DFT results

[binary-encounter-Bethe (BEB) theory on Hartree-Fock orbitals with an ωB97M-V threshold] gaseous AsHEt, name: ethylhydridoarsenic (remark: not checked against measurements): electron-impact TICS at 70 eV = 10.0 Å², electron-impact TICS at 100 eV = 9.48 Å², electron-impact TICS at 200 eV = 7.19 Å², electron-impact TICS at 500 eV = 4.08 Å², electron-impact TICS at 1000 eV = 2.44 Å²
[ωB97M-V//r²SCAN+rVV10] SiMe3(NHSiMe3) adsorbed on bare monoclinic ZrO2(-111), coverage 0.75 per nm², intact (remark: not checked against measurements; at best metastable, as a reacted form is lower in r2SCAN+rVV10): adsorbate binding energy Eb (more negative = stronger binding) = -1.54 eV
[ωB97X-D3(BJ)] the reactant complex of the gas-phase ligand exchange IrCp(CO)2 + AlCl3 → IrCl(CO)2 + AlCpCl2, singlet: entropy relative to the separated reactants at 298 K and 1 bar = -186.1 J/(mol K), length of the additional Ir-Al bond between the two reactants = 2.54 Å, bond order (Mayer) of the additional Ir···Al bonding interaction between the reactants = 0.56, sum of Hirshfeld atomic charges Σq over the fragment from reactant 1 = 0.50 e
[HSE06 on r²SCAN+rVV10 geometries] layered hexagonal (held flat) Ga0.75Sc0.25N with La on 2.08% of the cation sites, stress-free, one quasi-random Ga35Sc12LaN48 cell (remark: this method missed its lab check): theoretical E_gap (counting any defect levels) = 2.63 eV
[binary-encounter-Bethe (BEB) theory on Hartree-Fock orbitals with an ωB97M-V threshold] gaseous SiF3Cl, name: chlorotrifluorosilane (remark: not checked against measurements): kiz (Maxwellian, Te = 2 eV) = 3.5e-17 m³/s, kiz (Maxwellian, Te = 3 eV) = 4.7e-16 m³/s, kiz (Maxwellian, Te = 5 eV) = 4.7e-15 m³/s, kiz (Maxwellian, Te = 10 eV) = 3.4e-14 m³/s
[r²SCAN with semicore states] amorphous In-Ga-Zn oxide (In:Ga:Zn = 4:1:1), O atom (bonded to 1 In, 1 Ga and 1 Zn at 1.84 to 2.05 Å), defect-free, quenched sample 3 (remark: such values missed their lab check; a learned potential made the glass): ¹⁷O QCC (C_Q) = 5.71 MHz
[r²SCAN-D4//ωB97X-D3(BJ)] gas-phase dissociative ionization e⁻ + HfMe(OMe) → Hf(OMe) + CH3⁺ + 2 e⁻ (remark: not checked against measurements): 0 K thermochemical threshold energy = 12.79 eV
[B2GP-PLYP-D3(BJ)//ωB97X-D3(BJ)] gas-phase dissociative ionization e⁻ + GaMe(OAc) → Ga(OAc) + CH3⁺ + 2 e⁻ (remark: not checked against measurements): 0 K thermochemical threshold energy = 10.81 eV
[DFT (r2SCAN)] ZrB₂ [P6/mmm, No. 191], AlB₂ prototype, fully relaxed shear in the (112̄0)[0001] slip system (remark: not checked against measurements; in r2SCAN an instability sets in before the peak): γ_eng at τ_peak = 28 %
[r²SCAN+rVV10] α-GeTe, interstitial Ru atom (remark: the spin is unsure; a lower state may be missing): number of singly occupied orbitals in the +1 charge state = 1, number of singly occupied orbitals in the -1 charge state = 1, number of singly occupied orbitals in the -2 charge state = 0.0, μ_Ru in the PAW sphere at defect charge state q = +1 = 0.45 Bohr magnetons, μ_Ru in the PAW sphere at defect charge state q = -1 = 0.41 Bohr magnetons
[LAK + Boltzmann transport with a constant mean free path] CsCu₄S₃ [P4/mmm, No. 123], r²SCAN geometry (remark: the same calculation in r2SCAN missed its lab check; so anisotropic that a polycrystal's value can lie far from the mean): ordinary Hall coefficient R0 at 295 K in a weak field parallel to a (negative for electron-like carriers) = 4.22 ×10⁻¹⁰ m³/C, normal Hall coefficient at 295 K in a weak magnetic field parallel to c (negative for n-type conduction) = 7.95 ×10⁻¹⁰ m³/C, ordinary Hall effect (OHE) coefficient averaged over orientations at 295 K (weak field, negative for electrons) = 5.46 ×10⁻¹⁰ m³/C
[RPA@PBEsol//r²SCAN+rVV10] AlMe3 adsorbed on β-Si3N4(0001) with 6.0 Cl and 6.0 NH per nm², coverage 0.67 per nm², intact (remark: not checked against measurements; counts from the monomer, though the vapour can be largely dimers; at best metastable, as a reacted form is lower in r2SCAN+rVV10): adsorbate binding energy Eb (more negative = stronger binding) = -0.28 eV
[ωB97X-D3(BJ)] gas-phase reaction HCl + cyclo[OSiH2OSiH2] → HOSiH2OSiH2Cl, second reactant: a molecular model of a siloxane ring of two Si; surface modeled: silica: entropy of activation at 298 K with respect to the free reactants (singlet channel, 1 bar standard state) = -130.4 J/(mol K), zero-point energy correction to the activation enthalpy from separated reactants (singlet pathway) = 1.8 kJ/mol
[r²SCAN+rVV10//rev-vdW-DF2] the reaction SiHI3* → SiI3* + H* on Si-terminated tetragonal WSi2(112) (remark: the same calculation in rev-vdW-DF2 missed its lab check; a pose with a barely broken bond is lower; further bonds break past the saddle): reaction barrier measured from the adsorbed reactant = 0.24 eV
[DFT (r2SCAN)] C (interstitial) at a grain boundary in RuAl (CsCl prototype, symmetric tilt, Σ5 (210)[001]), areal solute density 0.84 atoms/nm² (remark: not checked against measurements): E_seg at the most stable site vs. the same site type in bulk RuAl (negative if bound) = -0.61 eV
[CCSD(T)//ωB97X-D3(BJ)] ReCl⁺ formation from gas-phase ReCl₂ (e⁻ + ReCl₂ → ReCl⁺ + Cl + 2e⁻) (remark: not checked against measurements): 0 K thermochemical threshold energy = 12.34 eV